r²SCAN run on ZnIr2Co in R3m finished: sizes of spin moments (with spin-orbit coupling, Co) = 2.11 μB, sizes of spin moments (with spin-orbit coupling, Ir) = 0.35 μB, net spin moment (with spin-orbit coupling) = 2.66 μB per formula unit